Simulation summary

## orthorhombic NbZr$_{3}$Ga$_{2}$ in Fmm2
r2SCAN results
mass density: 7.220 g cm⁻³
nearest-neighbor distance averaged over all atoms: 2.774 Å
cell length a: 5.348 Å
lattice parameter b: 9.264 Å
c-axis lattice parameter: 9.397 Å
average distance from the Nb site to its 15 nearest neighbors: 3.212 Å

## Zr5Sn3O16 in P1
r2SCAN results
mass density: 6.613 g cm⁻³
nearest-neighbor distance averaged over all atoms: 2.078 Å
cell length a: 5.094 Å
lattice parameter b: 5.236 Å
c-axis lattice parameter: 10.06 Å
average bond length from Zr to its 7 closest atoms: 2.163 Å

## orthorhombic Ag$_{2}$CuAl in Imm2
r2SCAN results
mass density: 8.410 g cm⁻³
nearest-neighbor distance averaged over all atoms: 2.601 Å
cell length a: 3.099 Å
lattice parameter b: 4.434 Å
c-axis lattice parameter: 8.802 Å
average distance from the Al site to its 12 nearest neighbors: 2.808 Å

## orthorhombic Na$_{4}$Li$_{2}$PSb in Amm2
r2SCAN results
mass density: 2.242 g cm⁻³
nearest-neighbor distance averaged over all atoms: 2.725 Å
cell length a: 5.484 Å
lattice parameter b: 8.934 Å
c-axis lattice parameter: 7.816 Å
average distance from the Li site to its 4 nearest neighbors: 2.619 Å

## orthorhombic HfGe$_{3}$Zr$_{4}$N$_{2}$ in Fmmm
r2SCAN results
mass density: 7.449 g cm⁻³
nearest-neighbor distance averaged over all atoms: 2.353 Å
cell length a: 8.447 Å
lattice parameter b: 8.558 Å
c-axis lattice parameter: 9.737 Å
average distance from the Ge site to its 2 nearest neighbors: 2.339 Å

## rhombohedral Cd$_{2}$HgBe$_{2}$Te$_{5}$ in R3m
HSE06 results
mass density: 6.000 g cm⁻³
nearest-neighbor distance averaged over all atoms: 2.605 Å
cell length a: 4.353 Å
c-axis lattice parameter: 54.72 Å
average distance from the Te site to its first coordination shell: 2.661 Å

## trigonal V$_{2}$Nb$_{2}$CN in P3m1
r2SCAN results
mass density: 7.055 g cm⁻³
nearest-neighbor distance averaged over all atoms: 2.076 Å
cell length a: 3.014 Å
c-axis lattice parameter: 9.386 Å
average distance from the V site to its 3 nearest neighbors: 2.028 Å

## hexagonal LaCu$_{2}$Al in P6$_{3}$/mmc
r2SCAN results
mass density: 6.120 g cm⁻³
nearest-neighbor distance averaged over all atoms: 2.619 Å
cell length a: 4.258 Å
c-axis lattice parameter: 10.12 Å
average distance from the La site to its 14 nearest neighbors: 3.319 Å

## orthorhombic Sr$_{2}$CaSb$_{2}$ in Cmc2$_{1}$
r2SCAN results
mass density: 4.027 g cm⁻³
nearest-neighbor distance averaged over all atoms: 3.179 Å
cell length a: 4.943 Å
lattice parameter b: 18.62 Å
c-axis lattice parameter: 8.225 Å
average distance from the Ca site to its 4 nearest neighbors: 3.087 Å

## monoclinic Zn$_{2}$Cd$_{4}$Te$_{5}$Se in Cm
HSE06 results
mass density: 5.603 g cm⁻³
nearest-neighbor distance averaged over all atoms: 2.685 Å
cell length a: 22.17 Å
lattice parameter b: 4.486 Å
c-axis lattice parameter: 7.786 Å
conventional unit-cell parameter β: 96.78 deg

## TiGa in Amm2
r2SCAN results
mass density: 6.266 g cm⁻³
nearest-neighbor distance averaged over all atoms: 2.727 Å
cell length a: 2.806 Å
lattice parameter b: 13.90 Å
c-axis lattice parameter: 4.793 Å
minimum pair distance r$_{min}$ around Ga sites: 2.700 Å

## rhombohedral Sc$_{2}$Au$_{2}$C in R$\bar{3}$m
r2SCAN results
mass density: 9.599 g cm⁻³
nearest-neighbor distance averaged over all atoms: 2.524 Å
cell length a: 3.332 Å
c-axis lattice parameter: 26.76 Å
average distance from the Au site to its 13 nearest neighbors: 3.129 Å

## monoclinic AlScIn$_{2}$N$_{4}$ in C2/m
r2SCAN results
mass density: 6.594 g cm⁻³
nearest-neighbor distance averaged over all atoms: 2.176 Å
cell length a: 10.49 Å
lattice parameter b: 3.171 Å
c-axis lattice parameter: 5.497 Å
conventional unit-cell parameter β: 100.1 deg

## tetragonal Zn$_{2}$Sc$_{2}$Zr in I4/mmm
r2SCAN results
mass density: 5.242 g cm⁻³
nearest-neighbor distance averaged over all atoms: 2.864 Å
cell length a: 3.150 Å
c-axis lattice parameter: 19.92 Å
average distance from the Zn site to its 12 nearest neighbors: 2.911 Å

## hexagonal V$_{2}$AlO in P6$_{3}$/mmc
r2SCAN results
mass density: 5.327 g cm⁻³
nearest-neighbor distance averaged over all atoms: 2.235 Å
cell length a: 2.708 Å
c-axis lattice parameter: 14.22 Å
average distance from the V site to its 3 nearest neighbors: 2.088 Å

## tetragonal Ca$_{2}$PtSe in P4/mmm
r2SCAN results
mass density: 5.766 g cm⁻³
nearest-neighbor distance averaged over all atoms: 2.941 Å
cell length a: 4.160 Å
c-axis lattice parameter: 5.896 Å
average distance from the Ca site to its 6 nearest neighbors: 2.943 Å